{"formula": "zinc-blende ZnSe", "case": "Sb_Zn center, in the q = +1 charge state", "xc": "HSE", "remark": "from a small supercell, whose images affect the defect strongly", "isotropic on-site force constant of Sb [eV/Å²]": 8.0}